With PBE, we obtain for the (001) orthorhombic tantalum(V) nitride surface (slab thickness = 20.7 Å) a surface energy per unit area of 1.63 J m⁻².

Calculations on the (11-20) surface of In4GaAs4Sb (R3m) (8.6 Å film) with PBEsol yield a calculated band gap Eg of 0.83 eV.

Calculations on the (001) beta-tin silicon surface (slab thickness = 12.4 Å) with SCC-DFTB (tight binding) yield a surface energy per unit area of 0.98 J m⁻². Experiment gives Si (Fd-3m) a surface energy of 1.24 J/m² (single crystal, solid-vapour).

With PBE+D3, we obtain for InGaS3 (R3c) a ΔHf of -0.66 eV/atom.

With PBE, we obtain for the Au_Cd defect in SrCd2PAs (P4mm) (1/12 substitution) (remark: doubtful: it includes the strain energy of another functional's geometry) a ΔE_sub of 0.82 eV.

Calculations on YAuTi2O6 (Pmn21) with PBEsol yield an a of 7.310 Å, a lattice parameter b of 5.967 Å, a c of 5.370 Å, a ρ_calc of 6.771 g/cm^3, a mean distance to the closest neighbouring atom of 1.942 Å and an average distance d_avg from Au to the 3 nearest atoms of 2.225 Å.

Calculations on the (11-20) Si3Ge2Sn surface (P3m1) (slab thickness 6.1 Å, H-passivated) with PBE yield a slab thickness between the outermost non-H nuclei of 4.377 Å and a closest contact distance among atoms other than hydrogen of 2.371 Å.

Calculations on a 2D sheet of HfSSe (P3m1) (3L) with PBE yield an E_vac − E_VBM of 5.69 eV.